According to MACE-MPA-0 (machine-learned potential), 4H-SiC (uniaxially strained by +2% along [11-20]) has an energy relative to the unstrained cell of 5.312 meV/atom and a uniaxial stress, positive in tension of 8.034 GPa.
According to SevenNet-0 (machine-learned potential), ordered Hf$_{0.5}$Zr$_{0.5}$Ta$_{1.5}$Nb$_{0.5}$C$_3$ (space group Cm) (uniaxially strained by +2.25% along [001]) has an energy relative to the unstrained cell of 5.585 meV/atom and a uniaxial stress, positive in tension of 6.812 GPa.
At the PET-OMAD-S (machine-learned potential) level, ScInO3 (space group R32) (+1.6% uniaxial strain along [11-20], other dimensions held) shows an energy relative to the unstrained cell of 2.728 meV/atom and a uniaxial stress, positive in tension of 4.463 GPa.
According to MACE-MPA-0+D3(BJ) (machine-learned potential), Hf$_2$ZrS$_5$Se (space group P3m1) (+0.75% isotropic strain within the (0001) plane) has an energy relative to the unstrained cell of 1.302 meV/atom and a mean in-plane stress, positive in tension of 1.228 GPa.
According to MACE-MPA-0 (machine-learned potential), CoNi$_3$Si$_8$ (space group Cmmm) (+2% isotropic strain within the (001) plane) has an energy relative to the unstrained cell of 8.018 meV/atom and a mean in-plane stress, positive in tension of 4.577 GPa.
At the rigid-ion Morse (force field) level, θ-Al$_2$O$_3$ (space group C2/m) (-4.5% isotropic strain within the (001) plane) shows an energy relative to the unstrained cell of 22.10 meV/atom and a mean in-plane stress, positive in tension of -4.885 GPa.
At the rigid-ion Morse (force field) level, rutile SnO2 (space group P42/mnm) (+2% biaxial strain in the (001) plane) shows an energy relative to the unstrained cell of 11.71 meV/atom and a mean in-plane stress, positive in tension of 7.596 GPa.
According to vdW-DF-cx, wurtzite GaSb (uniaxially strained by -1.5% along [0001]) has an energy relative to the unstrained cell of 2.080 meV/atom and a uniaxial stress, positive in tension of -1.516 GPa.
According to PET-MAD-S 1.6 (machine-learned potential), Cd$_3$In (space group Immm) (+1.6% [100] uniaxial strain, lateral dimensions fixed) has an energy relative to the unstrained cell of 1.951 meV/atom and a uniaxial stress, positive in tension of 1.592 GPa.
According to r²SCAN, Ga$_6$P$_5$As (space group P3m1) (applied [0001]–[1-100] shear of +2.25%) has an energy relative to the unstrained cell of 1.474 meV/atom and a shear stress of 1.015 GPa.
At the GGA-PBE level, ordered Ge$_{0.5}$Si$_{2.5}$N$_4$ (space group Pm) (uniaxially strained by +0.8% along [100]) shows an energy relative to the unstrained cell of 0.569 meV/atom and a uniaxial stress, positive in tension of 2.222 GPa.
At the PET-OMat-S (machine-learned potential) level, L21 TiFe$_2$Sn (-0.8% isotropic strain within the (001) plane) shows an energy relative to the unstrained cell of 1.904 meV/atom and a mean in-plane stress, positive in tension of -2.767 GPa.
According to LDA, Pb$_2$TiSnO$_6$ (space group P4mm) (+2% [110] uniaxial strain, lateral dimensions fixed) (remark: doubtful: it relaxed to a cell whose proportions differ from the given one's by over 8%) has an energy relative to the unstrained cell of 4.408 meV/atom and a uniaxial stress, positive in tension of 5.419 GPa.
At the MACE-MPA-0 (machine-learned potential) level, Hf$_2$NbTi$_5$Si$_8$ (space group Pmm2) (+2.4% isotropic strain within the (010) plane) shows an energy relative to the unstrained cell of 6.214 meV/atom and a mean in-plane stress, positive in tension of 2.710 GPa.
According to GFN1-xTB (tight binding), GeSi$_3$C$_3$Sn (space group P3m1) (+1.5% isotropic strain within the (0001) plane) has an energy relative to the unstrained cell of 4.247 meV/atom and a mean in-plane stress, positive in tension of 3.822 GPa.
According to EAM (force field), ordered W$_{0.75}$Mo$_{0.25}$ (space group P2/m) (-0.8% isotropic strain within the (100) plane) has an energy relative to the unstrained cell of 3.423 meV/atom and a mean in-plane stress, positive in tension of -4.349 GPa.